Computed values

* zincite (zinc oxide), V$_{\mathrm{Zn}}$–N$_{\mathrm{O}}$, charge +1, spin 1, about C1 symmetry, nucleus: O with 1 N at 1.24 Å, part of the defect, 1.24 Å from the atom with the most spin: r2SCAN on HSE06 geometries quadrupole coupling eQVzz/h of ¹⁷O -6.07 MHz, net spin on the atom (in its Voronoi cell) 0.834 electrons
* GaNiLu in Pnma, DFT-r2SCAN optimised structure, b$_{0}$ < a$_{0}$ < c$_{0}$: LAK mean Fermi velocity 4.48 ×10⁵ m/s
* clean Co(0001), reaction HfCp(OMe)3 → Hf(C5H5)(OMe)2* + OMe* (HfCp(OMe)3 = (cyclopentadienyl)trimethoxohafnium), surface cell area 0.84 nm²: RPBE//r2SCAN+rVV10 (remark: r2SCAN+rVV10 missed its lab check on barriers; crowded by its periodic images) activation barrier (from the adsorbed state) 0.51 eV, transition-state energy (relative to the separated reactants) 1.33 eV
* wurtzite Al$_{0.75}$Y$_{0.25}$N(0001) film sandwiched between two Cu(111) electrodes under short-circuit boundary conditions, monodomain ferroelectric 8 cation layers thick, fcc Cu strained to be commensurate with it, less abundant cation ordered into zigzag chains, sharp interfaces: LDA on r2SCAN+rVV10 geometries (remark: the same calculation in r2SCAN+rVV10 missed its lab check; includes any change in the interface's bonding) change in the electron barrier on polarization switching (pointing away from the electrode minus toward it) -0.05 eV
* an antiparallel bilayer of ZrS2 on H-MoTe2 in AbA BaC stacking, sites lettered from the bottom, anions in capitals, strained to a common lattice: optB86b-vdW (remark: not checked against measurements; rough, as the gap is nearly or fully closed; sensitive to the choice of valence shells) interlayer spacing between the facing atomic planes 3.224 Å
* gas-phase reaction GaH2(CF3) → GaH + CHF3: PBE0-D3(BJ) (remark: not checked against measurements) activation enthalpy at 298 K (one step) 237.1 kJ/mol, activation entropy at 298 K and 1 bar (one step) 8 J/(mol K)
* AlTi$_{2}$C in P6$_{3}$/mmc, bound O–vacancy pair, with the vacancy on the Ti site,, O–Ti coordination number 3, V_Ti rearranged to V_Al + Al_Ti: r²SCAN vibrational energy ħω of O in the fixed host (lowest of three modes) 46 meV, vibrational energy ħω of O in the fixed host (middle of three modes) 47 meV, vibrational energy ħω of O in the fixed host (highest of three modes) 57 meV
* the gas-phase ion-pair formation e⁻ + GaBr3(thf) → GaBr2(thf)⁺ + Br⁻ + e⁻, thf: tetrahydrofuran: ωB97M-V//ωB97X-D3(BJ) (remark: not checked against measurements) thermochemical threshold energy at 0 K 6.74 eV
* a free-standing (112) film of 8 cation layers cut from tetragonal (P42/nmc) Hf0.5Zr0.5O2, indexed on a 3.6 × 3.6 × 5.2 Å cell, Hf and Zr in alternate planes, at -3% biaxial strain, bare: r2SCAN+rVV10 (remark: not checked against measurements) in-plane stress along the cell's 4.91 Å edge (of the equally strained bulk crystal, positive if tensile) -15.61 GPa, in-plane stress perpendicular to the cell's 4.91 Å edge (of the equally strained bulk crystal, positive if tensile) -5.50 GPa, in-plane shear stress magnitude along the cell's 4.91 Å edge (of the equally strained bulk crystal) 0.02 GPa
* gas-phase dissociation HfCpCl2⁺ → HfCpCl + Cl⁺: ωB97M-V//ωB97X-D3(BJ) (remark: not checked against measurements; a ground state's spin is unsure; spin-contaminated) dissociation energy at 0 K 11.44 eV
* amorphous indium gallium zinc oxide with an atomic ratio of In:Ga:Zn = 2:1:1, O atom (bonded to 2 Ga and 1 Zn; 3.44 Å from the defect) at interstitial H (charge +1; as a hydroxyl; nearest metals Zn at 2.3 Å, Zn at 2.3 Å, In at 2.6 Å, Ga at 2.8 Å and In at 3.0 Å): LAK on r2SCAN geometries (remark: such values missed their lab check; a learned potential made the glass) quadrupole coupling C_Q of ¹⁷O 4.01 MHz
* α-cristobalite SiO$_{2}$(101) surface with a single-silanol density of 4.9 nm⁻², reaction O-H* + Ni(acac)2 → O-Ni(acac)* + Hacac (first ligand exchange), 1.63 nm² supercell: rev-vdW-DF2//r2SCAN+rVV10 (remark: r2SCAN+rVV10 missed its lab check on barriers; a spin crossing wasn't calculated; its electronic state is in doubt) activation barrier (from the adsorbed state) 1.17 eV, transition-state energy (relative to the separated reactants) -0.07 eV, reverse barrier (from the adsorbed products) 0.41 eV
* Si(111), with one H on each top Si atom, surface Si atom (bonded to H and 3 Si; 0.9 Å below the adsorbate-free surface's top heavy atom) beside intact adsorbed RuO4, coverage 0.87 per nm²: r2SCAN+rVV10 (remark: at best metastable, as a reacted form is lower; a bond of the surface opens) bond length Si-H 1.52 Å, shortest bond length Si-Si 2.32 Å, longest bond length Si-Si 2.33 Å
* additional N atom in a-TiSi, in one cell, at the most stable site, with nearby atoms Si 1.85, Ti 2.08, Ti 2.09, Ti 2.10, Ti 2.14, Ti 2.16 Å away, without zero-point energy: RPBE on rescaled r2SCAN geometries (remark: not checked against measurements; a learned potential made the glass) solution energy at the most stable site (per atom, from N2 gas) -1.76 eV
* the gas-phase dissociative electron attachment e⁻ + GeHEt → GeH + C2H5⁻: CCSD(T)//ωB97X-D3(BJ) (remark: not checked against measurements) thermochemical threshold energy at 0 K 2.77 eV
* Mn on the Al sublattice at the metastable structure of the Σ5 (310)[001] symmetric tilt boundary in θ-CuAl$_{2}$, substitutional at the most open Al site, one solute per 0.91 nm²: r²SCAN (remark: not checked against measurements) segregation energy from a substitutional site in bulk CuAl2 (negative if bound) -0.01 eV
* argutite (germanium dioxide), Cl$_{\mathrm{O}}$ center, q = +1, defect density 1×10²⁰ cm⁻³, without phonon-carrier scattering, orientational average: r2SCAN + T-matrix and Boltzmann transport (remark: this method missed its lab check on dopants that give free carriers; the defect's scattering is probably a little low; rough, as an atom is too loosely held to be harmonic) reduction of the lattice thermal conductivity at 300 K 20 %, added thermal resistivity at 300 K 4.7 m K/kW
* protolytic elimination of HBr from SiBr$_{4}$ + HI to form SiBr$_{3}$I in the gas phase: transition-state theory with Eckart tunneling on CCSD(T)//ωB97X-D3(BJ) (remark: the same calculation in ωB97M-V missed its lab check on rates; its basis overbinds saddles with such heavy atoms, so the barrier is probably too low) log10 of the rate constant in cm³ molecule⁻¹ s⁻¹ (100 °C, high-pressure limit) -38.1, log10 of the rate constant in cm³ molecule⁻¹ s⁻¹ (200 °C, high-pressure limit) -32.7, log10 of the rate constant in cm³ molecule⁻¹ s⁻¹ (300 °C, high-pressure limit) -29.2, log10 of the rate constant in cm³ molecule⁻¹ s⁻¹ (400 °C, high-pressure limit) -26.7
* gas-phase reaction AgCl(OH2) → AgCl + H2O: a collision-limit estimate on CCSD(T)//PBE0-D3(BJ) (remark: not checked against measurements) log10 of an upper bound on the high-pressure rate constant in s⁻¹ (200 °C) 8.0, log10 of an upper bound on the high-pressure rate constant in s⁻¹ (300 °C) 9.5, log10 of an upper bound on the high-pressure rate constant in s⁻¹ (400 °C) 10.5
* a-InGaZnO$_{4}$ (cooling rate 270 K/ps), O atom (bonded to 1 In, 1 Ga and 1 Zn; 3.46 Å from the defect) at an O vacancy holding one H (charge -1; as H on metal; the missing O was bonded to 2 In and 1 Zn; nearest metals In at 1.9 Å, In at 2.0 Å, In at 2.6 Å, Ga at 3.2 Å and Ga at 3.3 Å): LAK on r2SCAN geometries (remark: such values missed their lab check; a learned potential made the glass; metals trap two of the electrons, and in HSE06 such forms are almost never as stable as charge +1; includes a lasting rearrangement of the glass) quadrupole coupling C_Q of ¹⁷O 4.04 MHz
* interstitial Zn in amorphous SiO$_{2}$, net charge +2, Fermi energy at midgap, cell average over ground-state sites: PBEsol on r2SCAN geometries (remark: not checked against measurements; a learned potential made the glass) solution energy (against bulk Zn) 2.94 eV, solution energy (against a free Zn atom) 1.35 eV
* gaseous SiMe3(SMe), name: (methanethiolato)trimethylsilane: ωB97X-D3(BJ) Hirshfeld charge on the Si atom 0.35 e, Hirshfeld charge on each methyl ligand -0.07 e, Hirshfeld charge on the methanethiolato ligand -0.11 e
* h-boron nitride in P6$_{3}$/mmc, Hf$_{\mathrm{B}}$ center: r2SCAN+rVV10 with HSE06 band edges (remark: such peaks were too low in GaN; this method missed its lab check on levels) emission peak if radiative (hole capture at charge 0) 2.98 eV
* single N-for-Ni substitution 1.4 Å under the terminating Al plane of NiAl(100), N shifts off the site during geometry optimization: BEEF-vdW on rescaled rev-vdW-DF2 geometries (remark: the same calculation in rev-vdW-DF2 missed its lab check on pure metals) segregation energy (from the like site 4.3 Å deep, negative if this site is favored) -2.38 eV
* MoC (molybdenum monocarbide) in P-6m2, Cu$_{\mathrm{Mo}}$ center, rich limits from the elemental reference phases or the onset of spontaneous vacancy formation, neglecting secondary compound phases: optB86b-vdW on r2SCAN geometries (remark: not checked against measurements) solution energy (Mo-rich, Cu from bulk Cu) 4.10 eV, solution energy (C-rich, Cu from bulk Cu) 3.65 eV
* Pca2₁ Hf$_{0.5}$Zr$_{0.5}$O$_{2}$ with 3.12% Ta on cation sites and 1.56% N on anion sites, fully relaxed, one Zr$_{16}$Hf$_{15}$TaO$_{63}$N special quasirandom structure (SQS), single-domain, x_1 along the long axis and x_3 along P, with P referenced to fluorite: GGA-PBEsol (remark: not checked against measurements) piezoelectric constant e33 -1.40 C/m², piezoelectric constant e31 -1.65 C/m², piezoelectric constant e32 -1.61 C/m², piezoelectric constant e15 -0.28 C/m², piezoelectric constant e24 0.76 C/m²
* amorphous HfO2 with 6.7 OH per nm², reaction C4H9S* + H2O → BuSH + OH* at a full inhibitor layer of butanethiol (bound by BuSH + OH* → C4H9S* + H2O; 3.3 per nm²), 1.19 nm² cell, gas at 10 Pa: transition-state theory on optB88-vdW//r2SCAN+rVV10 (remark: r2SCAN+rVV10 missed its lab check on layers' densities and losses; an upper limit; from a constrained structure, not a true saddle; one patch of a glass that a learned potential made; with estimated vibrations) Arrhenius activation energy of the reaction from the adsorbed state (250 °C) 0.81 eV, log10 of the rate constant of the reaction from the adsorbed state in s⁻¹ (250 °C) 7.1, log10 of the reaction probability per collision (250 °C) -4.5
* encounter complex for gas-phase conversion of Ta(CH$_{3}$)$_{3}$Cl$_{2}$ and Si$_{2}$H$_{6}$ into TaH(CH$_{3}$)$_{2}$Cl$_{2}$ and CH$_{3}$SiH$_{2}$SiH$_{3}$ by ligand exchange, singlet state: ωB97X-D3(BJ) Si-C distance (bond that the reaction forms) 3.62 Å, Si-C Mayer bond order (bond that the reaction forms) 0.00
* the reaction Ru(EtCp)2(g) + 28 O3(g) → Ru(s) + 14 CO2(g) + 9 H2(g) + 28 O2(g): RPBE//rev-vdW-DF2 (remark: this method missed its lab check, putting depositions too far uphill) electronic reaction energy -95.27 eV, reaction free energy with each gas at 1 bar (200 °C) -110.70 eV, reaction free energy with each gas at 1 bar (300 °C) -113.69 eV, reaction free energy with each gas at 1 bar (400 °C) -116.64 eV
* reaction MoF* + H* → Mo* + HF* on Mo(110): r2SCAN+rVV10//rev-vdW-DF2 (remark: this method puts whole depositions too far uphill) reaction energy (each species adsorbed separately) 2.00 eV
* gas-phase dissociation Ir(MeCp)(chd)⁺ → Ir(MeCp)⁺ + chd, chd: 1,3-cyclohexadiene: ωB97M-V//ωB97X-D3(BJ) (remark: not checked against measurements) dissociation energy at 0 K 4.37 eV
* initially bare rutile TiO2(110), after replacing 1.7 O per nm² by 2 Cl each, 1.15 nm² cell: r2SCAN+rVV10 (remark: a rebuilt layer, which a real surface needn't reach; sensitive to the slab's thickness) shift of the vacuum level from the unmodified surface (against the potential deep in the slab) 0.73 eV